Simulation summary

At the PBEsol + harmonic transition-state theory on rescaled r²SCAN geometries and vibrations level, oxygen hopping between interstitial positions in NbB2 in P6/mmm (slowest direction, parallel to [001]) (remark: not checked against measurements; the real crystal is probably full of vacancies, unlike this ideal one; most of the impurity would be trapped at vacancies, so a measured diffusivity would be lower) shows a log10 of the diffusion coefficient in m²/s at 100 °C of -20.0, a log10 of the diffusion coefficient in m²/s at 400 °C of -13.9, a log10 of the diffusion coefficient in m²/s at 800 °C of -11.0, an activation energy for diffusion from the Arrhenius slope at 400 °C of 1.02 eV and a log10 of the diffusion pre-exponential factor D_0 (m²/s) at 400 °C of -6.2.
At the RPBE + harmonic transition-state theory on rescaled r²SCAN geometries and vibrations level, an additional F atom in a-Ru50Ta50 (avg. over cells, w/o tunneling) (remark: not checked against measurements; a saddle's energy may be too low, if the glass itself settled; for H in metallic glasses such barriers are mostly above the measured ones; a learned potential made the glass; may be off by several orders of magnitude) shows a log10 of the diffusion coefficient in m²/s at 25 °C of -34.6, a log10 of the diffusion coefficient in m²/s at 100 °C of -29.0 and a log10 of the diffusion coefficient in m²/s at 400 °C of -19.1.
At the r²SCAN + harmonic transition-state theory level, an additional O atom in a-Ta50Si20N30 (avg. over cells, w/o tunneling) (remark: not checked against measurements; a most stable site has a host atom moved to another place, and a lower one may have been missed; the glass itself settled at a site, which makes this unsure; a site's energy may be too low, if the glass itself settled; for H in metallic glasses such barriers are mostly above the measured ones; a learned potential made the glass; may be off by several orders of magnitude) shows a log10 of the diffusion coefficient in m²/s at 25 °C of -49.4, a log10 of the diffusion coefficient in m²/s at 100 °C of -40.8 and a log10 of the diffusion coefficient in m²/s at 400 °C of -25.6.
According to r²SCAN + harmonic transition-state theory, argon hopping between interstitial positions in Ta2N in P-31m (slowest direction, parallel to [001]) (remark: not checked against measurements; the lowest interstitial has a host atom off its site, which may take a high barrier to reach; in the undisturbed crystal it would dissolve less, bind to vacancies more strongly and perhaps move faster; the small cell strains the saddle, raising its energy; most of the impurity would be trapped at vacancies, so a measured diffusivity would be lower) has a log10 of the diffusion coefficient in m²/s at 100 °C of -25.3, a log10 of the diffusion coefficient in m²/s at 400 °C of -17.1, a log10 of the diffusion coefficient in m²/s at 800 °C of -13.3, an activation energy for diffusion from the Arrhenius slope at 400 °C of 1.35 eV and a log10 of the diffusion pre-exponential factor D_0 (m²/s) at 400 °C of -7.0.
At the RPBE + harmonic transition-state theory on rescaled r²SCAN geometries and vibrations level, sulfur hopping between interstitial positions in ScAl in Pm-3m (remark: not checked against measurements; the whole cell distorts at a saddle, so it may depend much on the cell's size; most of the impurity would be trapped at vacancies, so a measured diffusivity would be lower) shows a log10 of the diffusion coefficient in m²/s at 100 °C of -19.1, a log10 of the diffusion coefficient in m²/s at 400 °C of -13.3, a log10 of the diffusion coefficient in m²/s at 800 °C of -10.6, an activation energy for diffusion from the Arrhenius slope at 400 °C of 0.97 eV and a log10 of the diffusion pre-exponential factor D_0 (m²/s) at 400 °C of -6.0.
According to r²SCAN+rVV10 + harmonic transition-state theory on rescaled r²SCAN geometries and vibrations, phosphorus hopping between interstitial positions in Ru2Al3 in I4/mmm (slowest direction, parallel to [001]) (remark: not checked against measurements; most of the impurity would be trapped at vacancies, so a measured diffusivity would be lower) has a log10 of the diffusion coefficient in m²/s at 100 °C of -38.1, a log10 of the diffusion coefficient in m²/s at 400 °C of -23.5, a log10 of the diffusion coefficient in m²/s at 800 °C of -16.8, an activation energy for diffusion from the Arrhenius slope at 400 °C of 2.41 eV and a log10 of the diffusion pre-exponential factor D_0 (m²/s) at 400 °C of -5.5.
At the r²SCAN + harmonic transition-state theory level, I migration by the interstitial mechanism in Ni3Al in Pm-3m (at rest I takes a site of Al and pushes that atom out) (remark: not checked against measurements; run without spin, though r2SCAN would give the crystal moments; the lowest interstitial has a host atom off its site, which may take a high barrier to reach; in the undisturbed crystal it would dissolve less, bind to vacancies much more strongly and perhaps move faster; the small cell strains the interstitial, raising its energy; the small cell strains the saddle, raising its energy; one saddle of the network is mostly a move of host atoms, with an assumed prefactor; most of the impurity would be trapped at vacancies, so a measured diffusivity would be lower; reaching this path from the most stable site may cost more) shows a log10 of the diffusion coefficient in m²/s at 100 °C of -25.9, a log10 of the diffusion coefficient in m²/s at 400 °C of -18.0, a log10 of the diffusion coefficient in m²/s at 800 °C of -14.5, an activation energy for diffusion from the Arrhenius slope at 400 °C of 1.29 eV and a log10 of the diffusion pre-exponential factor D_0 (m²/s) at 400 °C of -8.3.
According to RPBE + harmonic transition-state theory on rescaled r²SCAN geometries and vibrations, carbon hopping between interstitial positions in Nb2N in P-31m (C on the N site with that atom kicked out in the ground state, along the fastest diffusion direction, in the (001) plane) (remark: not checked against measurements; the lowest interstitial has a host atom off its site, which may take a high barrier to reach; in the undisturbed crystal it would dissolve less, bind to vacancies more strongly and perhaps move faster; reaching this path from the most stable site may cost more) has a log10 of the diffusion coefficient in m²/s at 100 °C of -46.9, a log10 of the diffusion coefficient in m²/s at 400 °C of -29.1, a log10 of the diffusion coefficient in m²/s at 800 °C of -20.8, an activation energy for diffusion from the Arrhenius slope at 400 °C of 2.97 eV and a log10 of the diffusion pre-exponential factor D_0 (m²/s) at 400 °C of -6.8.
According to PBEsol + harmonic transition-state theory on rescaled r²SCAN geometries and vibrations, B migration by the interstitial mechanism in WC in P-6m2 (on the way B takes a site of C and pushes that atom out, in the fastest direction, within the (001) plane) (remark: not checked against measurements; a lower path may have been missed) has a log10 of the diffusion coefficient in m²/s at 100 °C of -64.6, a log10 of the diffusion coefficient in m²/s at 400 °C of -38.5, a log10 of the diffusion coefficient in m²/s at 800 °C of -26.4, an activation energy for diffusion from the Arrhenius slope at 400 °C of 4.34 eV and a log10 of the diffusion pre-exponential factor D_0 (m²/s) at 400 °C of -6.0.
At the r²SCAN + harmonic transition-state theory level, an additional O atom in a-Ni50Ta50 (avg. over cells, w/o tunneling) (remark: not checked against measurements; the glass itself settled at a site, which makes this unsure; a most stable site has a host atom moved to another place, and a lower one may have been missed; for H in metallic glasses such barriers are mostly above the measured ones; a learned potential made the glass; may be off by several orders of magnitude) shows a log10 of the diffusion coefficient in m²/s at 25 °C of -42.3, a log10 of the diffusion coefficient in m²/s at 100 °C of -35.1 and a log10 of the diffusion coefficient in m²/s at 400 °C of -22.4.
According to r²SCAN+rVV10 + harmonic transition-state theory on rescaled r²SCAN geometries and vibrations, nitrogen hopping between interstitial positions in Ta in Im-3m (remark: the same calculation in r2SCAN missed its lab check on diffusivities) has a log10 of the diffusion coefficient in m²/s at 100 °C of -27.3, a log10 of the diffusion coefficient in m²/s at 400 °C of -18.1, a log10 of the diffusion coefficient in m²/s at 800 °C of -13.8, an activation energy for diffusion from the Arrhenius slope at 400 °C of 1.53 eV and a log10 of the diffusion pre-exponential factor D_0 (m²/s) at 400 °C of -6.6.
According to r²SCAN + harmonic transition-state theory, fluorine hopping between interstitial positions in MoC in P-6m2 (via kick-out of C by F, along the fastest diffusion direction, [001]) (remark: not checked against measurements; most of the impurity would be trapped at vacancies, so a measured diffusivity would be lower) has a log10 of the diffusion coefficient in m²/s at 100 °C of -41.8, a log10 of the diffusion coefficient in m²/s at 400 °C of -26.0, a log10 of the diffusion coefficient in m²/s at 800 °C of -18.7, an activation energy for diffusion from the Arrhenius slope at 400 °C of 2.61 eV and a log10 of the diffusion pre-exponential factor D_0 (m²/s) at 400 °C of -6.4.
At the PBEsol + harmonic transition-state theory on rescaled r²SCAN geometries and vibrations level, oxygen hopping between interstitial positions in V2AlC in P63/mmc (in the (001) plane, along the fastest axis) (remark: not checked against measurements; one saddle of the network is mostly a move of host atoms, with an assumed prefactor) shows a log10 of the diffusion coefficient in m²/s at 100 °C of -32.4, a log10 of the diffusion coefficient in m²/s at 400 °C of -20.6, a log10 of the diffusion coefficient in m²/s at 800 °C of -15.2, an activation energy for diffusion from the Arrhenius slope at 400 °C of 1.96 eV and a log10 of the diffusion pre-exponential factor D_0 (m²/s) at 400 °C of -6.0.
According to RPBE + harmonic transition-state theory on rescaled r²SCAN geometries and vibrations, phosphorus hopping between interstitial positions in TiAlN2 in I41/amd (P on the N site with that atom kicked out in the ground state, along the fastest diffusion direction, in the (001) plane) (remark: not checked against measurements; the small cell strains the interstitial, raising its energy; the small cell strains the saddle, raising its energy; one saddle of the network is mostly a move of host atoms, with an assumed prefactor; most of the impurity would be trapped at vacancies, so a measured diffusivity would be lower) has a log10 of the diffusion coefficient in m²/s at 100 °C of -31.5, a log10 of the diffusion coefficient in m²/s at 400 °C of -20.4, a log10 of the diffusion coefficient in m²/s at 800 °C of -15.4, an activation energy for diffusion from the Arrhenius slope at 400 °C of 1.83 eV and a log10 of the diffusion pre-exponential factor D_0 (m²/s) at 400 °C of -6.8.
According to RPBE + harmonic transition-state theory on rescaled r²SCAN geometries and vibrations, Cl migration by the interstitial mechanism in V in Im-3m (remark: not checked against measurements; run without spin, though r2SCAN would give the crystal moments) has a log10 of the diffusion coefficient in m²/s at 100 °C of -15.8, a log10 of the diffusion coefficient in m²/s at 400 °C of -11.8, a log10 of the diffusion coefficient in m²/s at 800 °C of -9.9, an activation energy for diffusion from the Arrhenius slope at 400 °C of 0.67 eV and a log10 of the diffusion pre-exponential factor D_0 (m²/s) at 400 °C of -6.8.
At the r²SCAN + harmonic transition-state theory level, bromine hopping between interstitial positions in TaC in Fm-3m (stable configuration: substitutional Br on the C sublattice plus the ejected C atom) (remark: not checked against measurements; the small cell strains the interstitial, raising its energy; the small cell strains the saddle, raising its energy; a lower path may have been missed; most of the impurity would be trapped at vacancies, so a measured diffusivity would be lower) shows a log10 of the diffusion coefficient in m²/s at 100 °C of -69.7, a log10 of the diffusion coefficient in m²/s at 400 °C of -42.0, a log10 of the diffusion coefficient in m²/s at 800 °C of -29.1, an activation energy for diffusion from the Arrhenius slope at 400 °C of 4.61 eV and a log10 of the diffusion pre-exponential factor D_0 (m²/s) at 400 °C of -7.5.